At the DFT-LDA level, a neutral Bi interstitial in Ca2BiAs [P4/mmm] (32-atom cell, from the pure elements) (remark: doubtful: it includes the strain energy of another functional's geometry) shows a defect formation energy of 1.27 eV.

At the HLE17 level, a neutral Al vacancy in AlGa3N4 [I-42m, tetragonal] (supercell of 32 atoms) (remark: doubtful) shows a net spin moment of the cell of 0.032 μB and a largest spin moment on one atom of 0.008 μB.

According to HSE, the (010) facet of PdCs2S2 [Immm, orthorhombic] (7.4 Å thin film) has an ionization potential of 4.00 eV.

At the r²SCAN level, Au substituting for Co (site 5 of 6) in Ir3Co11 [P-6m2] (2.27% Au) shows a density of states within about 0.4 eV of the Fermi level of 0.863 states/eV per atom, a spin polarisation near the Fermi level of -47.91 % and a largest spin moment on one atom of 1.999 μB.

According to DFT-LDA, a neutral Sb vacancy (site 1 of 6) in GaInSb2 [Pm, monoclinic] (supercell of 24 atoms) has a calculated gap between filled and empty levels of 0.000 eV.

According to r²SCAN, a neutral Fr vacancy in Fr2WF6 [Fm-3m] (36-atom cell) has a mean outward shift of the defect site's first shell of neighbours of 0.104 Å and a largest shift of a host atom of 0.109 Å.

According to HSE, Re at the Hf position in OII-hafnium oxide (substituted fraction x = 1/8) has a lattice constant a of 5.638 Å, a lattice constant b of 3.307 Å, a lattice constant c of 6.435 Å, a mean distance from the doped site to its 9 nearest neighbours of 2.343 Å and a change in volume per atom of 1.015 %.

According to r²SCAN, a neutral Pd vacancy (10-fold site) in Pd5TiSb [P4/mmm, tetragonal] (supercell of 28 atoms) has a mean outward shift of the defect site's first shell of neighbours of -0.042 Å and a largest shift of a host atom of 0.104 Å.

At the r²SCAN level, AlTiN [I-4m2, tetragonal] shows a volume of 11.8 Å³ per atom.

At the rVV10 level, Pb at the Sc position (3-fold site) in Sc2Ge3S3Te3 [R3m, rhombohedral] (substituted fraction x = 1/6) shows a substitution energy of 2.34 eV.

At the HSE level, Co substituting for Zn in orthorhombic ZnSiN2 [Pna21] (1 in 8) shows a substitution energy of 0.02 eV.

At the r²SCAN level, a neutral Ni vacancy (site 2 of 4) in Al4CuNi2Ir [Pmm2, orthorhombic] (supercell of 32 atoms) shows a density of states within about 0.4 eV of the Fermi level of 0.306 states/eV per atom.